DFT results

amorphous InGaZnO4, O atom (bonded to 1 In, 1 Ga and 2 Zn; 2.55 Å from the defect) at an O vacancy (charge +2; the missing O was bonded to 2 In and 2 Zn; nearest metals Zn at 2.0 Å, In at 2.2 Å, In at 2.5 Å, Zn at 2.6 Å and Ga at 3.1 Å)
functional: HSE06 on r2SCAN geometries
remark: such values missed their lab check; a learned potential made the glass; includes a lasting rearrangement of the glass
quadrupole coupling C_Q of ¹⁷O: 1.33 MHz

indium zinc oxide (amorphous, 1 In per 2 Zn), O atom (bonded to 3 In and 1 Zn; 2.63 Å from the defect) at interstitial H (charge +1; as a hydroxyl; nearest metals Zn at 2.5 Å, In at 2.5 Å, In at 2.7 Å, In at 2.7 Å and In at 2.8 Å)
functional: DFT (r2SCAN)
remark: such values missed their lab check; a learned potential made the glass; the sign means little, as η is near 1
quadrupole coupling C_Q of ¹⁷O: -2.30 MHz
field-gradient asymmetry η: 0.91